| Formula | Case | Method | Remark | Result |
|---|---|---|---|---|
| bare W(110) | inhibitor layer of benzaldehyde (bound by benzaldehyde → C7H5O* + ½ H2), 1.48 nm² cell, 0.7 molecules per nm² | r2SCAN+rVV10 | - | work function 4.54 eV |
| Mo(111) bearing a layer of Mo adatoms | slab area 1.2 × 10⁻¹⁴ cm² per cell | rev-vdW-DF2 | lies above a mixture of thinner and denser layers in rev-vdW-DF2 | work function (3.3 per nm²) 4.19 eV; mean Bader charge per adsorbate (3.3 per nm²) -0.13 e; work function (7.5 per nm²) 4.21 eV; mean Bader charge per adsorbate (7.5 per nm²) -0.09 e; work function (9.2 per nm²) 4.28 eV; mean Bader charge per adsorbate (9.2 per nm²) -0.08 e |